Calculated properties

According to r2SCAN, Ca₂YSc [#99] has an interband ε2 (3 eV) of 4.1 and an interband ε2 (5 eV) of 3.3.
According to r2SCAN, Hf₃Ga₄ [#63] has an interband ε2 (3 eV) of 15 and an interband ε2 (5 eV) of 12.
At the r2SCAN level, La₂GaAl₂ [#12] shows an interband ε2 (3 eV) of 12 and an interband ε2 (5 eV) of 8.8.
At the r2SCAN level, CaPd₂Al₂ [#139] shows an interband ε2 (3 eV) of 4.0 and an interband ε2 (5 eV) of 4.5.
According to r2SCAN, MgCu₂Ga [#225] has an interband ε2 (0.5 eV) of 34, an interband ε2 (0.75 eV) of 14, an interband ε2 (1 eV) of 3.3, an interband ε2 (1.25 eV) of 1.9, an interband ε2 (1.5 eV) of 3.1 and an interband ε2 (2 eV) of 17.
At the r2SCAN level, Sc₈Ge₃BiTe₄ [#166] shows an interband ε2 (0.5 eV) of 0.49, an interband ε2 (0.75 eV) of 2.4, an interband ε2 (1 eV) of 9.1, an interband ε2 (1.25 eV) of 14, an interband ε2 (1.5 eV) of 18 and an interband ε2 (2 eV) of 15.
At the r2SCAN level, Hf2NiP2 [P63/mmc] shows an interband ε2 (0.5 eV) of 37, an interband ε2 (0.75 eV) of 43, an interband ε2 (1 eV) of 38, an interband ε2 (1.25 eV) of 31, an interband ε2 (1.5 eV) of 26 and an interband ε2 (2 eV) of 20.
According to r2SCAN, Ca₃PtAu₂ [#65] has an interband ε2 (0.5 eV) of 12, an interband ε2 (0.75 eV) of 3.2, an interband ε2 (1 eV) of 2.4, an interband ε2 (1.25 eV) of 5.8, an interband ε2 (1.5 eV) of 15 and an interband ε2 (2 eV) of 14.